Simulation summary

Q: What does DFT-r2SCAN give for CaHfF6 in Cmme?
A: The Bader partial charge averaged over Ca sites is 1.74 e, the Bader partial charge averaged over Hf sites is 2.93 e and the Bader partial charge averaged over F sites is -0.78 e.

Task: estimate the r2SCAN+rVV10 result for La6Ir2AsSe3 in C2/m.
Answer: Bader partial charge averaged over La sites 1.59 e, Bader partial charge averaged over Ir sites -1.87 e, Bader partial charge averaged over As sites -1.69 e and Bader partial charge averaged over Se sites -1.36 e

Task: estimate the DFT-r2SCAN result for Ca1 O8 P2 Si1 in C2/m.
Answer: Bader partial charge averaged over Ca sites 1.70 e, Bader partial charge averaged over Si sites 3.38 e, Bader partial charge averaged over P sites 3.90 e and Bader partial charge averaged over O sites -1.61 e

Task: estimate the DFT-r2SCAN result for Gd2RuAl3 in P63/mmc.
Answer: Bader partial charge averaged over Gd sites 1.27 e, Bader partial charge averaged over Ru sites -2.98 e and Bader partial charge averaged over Al sites 0.15 e

Q: What does DFT-r2SCAN give for ZrSiSe (zirconium silicon selenide) in P4/nmm?
A: The Bader partial charge averaged over Zr sites is 1.71 e, the Bader partial charge averaged over Si sites is -0.63 e and the Bader partial charge averaged over Se sites is -1.09 e.

Task: estimate the r2SCAN+U result for Sr6Fe5O15 in P1.
Answer: Bader partial charge averaged over Sr sites 1.63 e, Bader partial charge averaged over Fe sites 1.85 e and Bader partial charge averaged over O sites -1.27 e

Task: estimate the DFT-r2SCAN result for Cr1 Pt2 Si3 in Pmc21.
Answer: Bader partial charge averaged over Cr sites 0.53 e, Bader partial charge averaged over Pt sites -1.23 e and Bader partial charge averaged over Si sites 0.65 e

Q: What does DFT-r2SCAN give for In2 Mg15 Sr2 in R-3m?
A: The Bader partial charge averaged over Sr sites is 1.28 e and the Bader partial charge averaged over In sites is -1.67 e.

Q: What does DFT-r2SCAN give for Ca1 Ga4 Mg8 in I4/mmm?
A: The Bader partial charge averaged over Ca sites is 1.30 e and the Bader partial charge averaged over Ga sites is -2.49 e.

Task: estimate the r2SCAN+rVV10 result for C17H17N3O4 in P1.
Answer: Bader partial charge averaged over C sites 0.26 e, Bader partial charge averaged over H sites 0.20 e, Bader partial charge averaged over O sites -1.26 e and Bader partial charge averaged over N sites -0.89 e

Q: What does r2SCAN+rVV10 give for Hf1 Se6 Zr2 in P-31m?
A: The Bader partial charge averaged over Hf sites is 2.08 e, the Bader partial charge averaged over Zr sites is 2.03 e and the Bader partial charge averaged over Se sites is -1.02 e.

Task: estimate the r2SCAN+U result for TlNpSnCl6 in P-31c.
Answer: Bader partial charge averaged over Tl sites 0.80 e, Bader partial charge averaged over Np sites 2.11 e, Bader partial charge averaged over Sn sites 1.37 e and Bader partial charge averaged over Cl sites -0.71 e